Calculated properties

Ag5Zn (P4/mmm, tetragonal); r2SCAN meta-GGA; elastic constant (C11) 150 GPa; elastic constant (C12) 68.7 GPa; elastic constant (C13) 97.4 GPa; elastic constant (C33) 118 GPa; elastic constant (C44) 49.0 GPa; elastic constant (C66) 19.7 GPa
C30H24N4 (P-1, triclinic); r2SCAN+rVV10; elastic constant (C24) 0.5 GPa; elastic constant (C25) -1.3 GPa; elastic constant (C26) -1.1 GPa; elastic constant (C34) -3.7 GPa; elastic constant (C35) 3.6 GPa; elastic constant (C36) 3.1 GPa
Cr6Ni16Si7 G phase; r2SCAN meta-GGA; elastic constant (C11) 313 GPa; elastic constant (C12) 124 GPa; elastic constant (C44) 104 GPa
WIr8 (I4/mmm, tetragonal); r2SCAN meta-GGA; elastic constant (C11) 697 GPa; elastic constant (C12) 153 GPa; elastic constant (C13) 258 GPa; elastic constant (C33) 613 GPa; elastic constant (C44) 277 GPa; elastic constant (C66) 183 GPa
CrTaSe4 (P2/m); r2SCAN+rVV10; elastic constant (C46) -0.6 GPa
AgPdRhO4 (Imma); r2SCAN meta-GGA; elastic constant (C44) 47.7 GPa; elastic constant (C55) 44.5 GPa; elastic constant (C66) 23.5 GPa
NdCu3Fe4O12 (Im-3); r2SCAN+U; elastic constant (C11) 349 GPa; elastic constant (C12) 139 GPa; elastic constant (C44) 104 GPa
LaCu3 (Pnma); r2SCAN meta-GGA; elastic constant (C11) 109 GPa; elastic constant (C12) 71.2 GPa; elastic constant (C13) 73.7 GPa; elastic constant (C22) 132 GPa; elastic constant (C23) 67.1 GPa; elastic constant (C33) 110 GPa
PtScF6 (P-1, triclinic); r2SCAN meta-GGA; elastic constant (C24) -17.1 GPa; elastic constant (C25) 7.5 GPa; elastic constant (C26) -4.6 GPa; elastic constant (C34) 6.2 GPa; elastic constant (C35) -5.3 GPa; elastic constant (C36) -5.5 GPa
Zr2Ni3Al (P63/mmc); r2SCAN meta-GGA; elastic constant (C11) 291 GPa; elastic constant (C12) 81.4 GPa; elastic constant (C13) 99.9 GPa; elastic constant (C33) 287 GPa; elastic constant (C44) 47.8 GPa
SrSc2(SeO3)4 (P-1, triclinic); r2SCAN meta-GGA; elastic constant (C11) 111 GPa; elastic constant (C12) 25.0 GPa; elastic constant (C13) 41.9 GPa; elastic constant (C22) 57.4 GPa; elastic constant (C23) 32.8 GPa; elastic constant (C33) 85.6 GPa
Fe5Ti3O12 (P1, triclinic); r2SCAN+U; elastic constant (C24) 14.4 GPa; elastic constant (C25) -2.0 GPa; elastic constant (C26) -2.7 GPa; elastic constant (C34) 14.5 GPa; elastic constant (C35) 1.4 GPa; elastic constant (C36) -0.3 GPa
Sc2MgSn (P4/mmm); r2SCAN meta-GGA; elastic constant (C11) 118 GPa; elastic constant (C12) 30.1 GPa; elastic constant (C13) 49.4 GPa; elastic constant (C33) 103 GPa; elastic constant (C44) 62.6 GPa; elastic constant (C66) 38.5 GPa
La6Sb3Se2S (C2/m); r2SCAN+rVV10; elastic constant (C44) 69.5 GPa; elastic constant (C55) 28.8 GPa; elastic constant (C66) 26.4 GPa; elastic constant (C15) 20.5 GPa; elastic constant (C25) -10.7 GPa; elastic constant (C35) -8.0 GPa
Sc3Ag2In (P4/mmm); r2SCAN meta-GGA; elastic constant (C11) 112 GPa; elastic constant (C12) 65.8 GPa; elastic constant (C13) 72.1 GPa; elastic constant (C33) 107 GPa; elastic constant (C44) 55.7 GPa; elastic constant (C66) 53.3 GPa
Pt4Cu5Al (P-1); r2SCAN meta-GGA; elastic constant (C24) -10.7 GPa; elastic constant (C25) 10.5 GPa; elastic constant (C26) 12.6 GPa; elastic constant (C34) -5.4 GPa; elastic constant (C35) -26.5 GPa; elastic constant (C36) 4.7 GPa
ZnCoIrO6 (P-31c, trigonal); r2SCAN+U; elastic constant (C11) 313 GPa; elastic constant (C12) 140 GPa; elastic constant (C13) 101 GPa; elastic constant (C33) 177 GPa; elastic constant (C44) 58.6 GPa; elastic constant (C15) -18.5 GPa
C14H10CoN6O4 (Cc); r2SCAN+rVV10; elastic constant (C46) -1.5 GPa
Sr3GaAlSi2 (Imm2, orthorhombic); r2SCAN meta-GGA; elastic constant (C44) 30.0 GPa; elastic constant (C55) 31.7 GPa; elastic constant (C66) 38.4 GPa
AgBS2 (R3c, rhombohedral); r2SCAN meta-GGA; elastic constant (C11) 67.1 GPa; elastic constant (C12) 36.1 GPa; elastic constant (C13) 26.5 GPa; elastic constant (C33) 27.1 GPa; elastic constant (C44) 5.3 GPa; elastic constant (C14) 2.4 GPa
Tm2AlSi2 (Immm, orthorhombic); r2SCAN meta-GGA; elastic constant (C11) 187 GPa; elastic constant (C12) 64.9 GPa; elastic constant (C13) 57.3 GPa; elastic constant (C22) 138 GPa; elastic constant (C23) 65.1 GPa; elastic constant (C33) 196 GPa
Sc8CoAl2 (Immm); r2SCAN meta-GGA; elastic constant (C44) 30.4 GPa; elastic constant (C55) 55.9 GPa; elastic constant (C66) 40.6 GPa
Mg3Rh3Sn (R-3m, rhombohedral); r2SCAN meta-GGA; elastic constant (C11) 231 GPa; elastic constant (C12) 80.1 GPa; elastic constant (C13) 71.6 GPa; elastic constant (C33) 177 GPa; elastic constant (C44) 64.2 GPa; elastic constant (C14) 1.5 GPa
C14H12MnN2O4S (P-1, triclinic); r2SCAN+rVV10; elastic constant (C45) 3.8 GPa; elastic constant (C46) -0.8 GPa; elastic constant (C56) -0.2 GPa
C22H24O16Pr2 (P-1, triclinic); r2SCAN+rVV10; elastic constant (C11) 46.7 GPa; elastic constant (C12) 6.6 GPa; elastic constant (C13) 12.5 GPa; elastic constant (C22) 32.5 GPa; elastic constant (C23) 17.1 GPa; elastic constant (C33) 75.5 GPa
BaCaMgSb2 (Cmc21); r2SCAN+rVV10; elastic constant (C11) 83.4 GPa; elastic constant (C12) 33.9 GPa; elastic constant (C13) 21.0 GPa; elastic constant (C22) 70.0 GPa; elastic constant (C23) 14.6 GPa; elastic constant (C33) 58.6 GPa
PtIn4 (P4/mmm); r2SCAN meta-GGA; elastic constant (C11) 99.0 GPa; elastic constant (C12) 35.5 GPa; elastic constant (C13) 56.5 GPa; elastic constant (C33) 129 GPa; elastic constant (C44) 8.0 GPa; elastic constant (C66) 30.8 GPa
C7H6CdN4S2 (P21/c, monoclinic); r2SCAN+rVV10; elastic constant (C11) 22.2 GPa; elastic constant (C12) 10.6 GPa; elastic constant (C13) 13.8 GPa; elastic constant (C22) 23.6 GPa; elastic constant (C23) 13.8 GPa; elastic constant (C33) 43.7 GPa
TaRhCu4 (F-43m, cubic); r2SCAN meta-GGA; elastic constant (C11) 355 GPa; elastic constant (C12) 147 GPa; elastic constant (C44) 80.4 GPa
BaMo2O4(PO4)2 (P21/c, monoclinic); r2SCAN meta-GGA; elastic constant (C44) 33.8 GPa; elastic constant (C55) 45.8 GPa; elastic constant (C66) 34.2 GPa; elastic constant (C15) -10.2 GPa; elastic constant (C25) 5.9 GPa; elastic constant (C35) -22.1 GPa
C7H11Cl4N2Sb (C2/c); r2SCAN+rVV10; elastic constant (C44) 1.0 GPa; elastic constant (C55) 5.5 GPa; elastic constant (C66) 4.2 GPa; elastic constant (C15) 2.9 GPa; elastic constant (C25) -2.3 GPa; elastic constant (C35) 0.1 GPa
Ca2FeSbO6 (P21/m, monoclinic); r2SCAN+U; elastic constant (C44) 107 GPa; elastic constant (C55) 75.9 GPa; elastic constant (C66) 90.6 GPa; elastic constant (C15) 1.6 GPa; elastic constant (C25) 2.6 GPa; elastic constant (C35) -2.2 GPa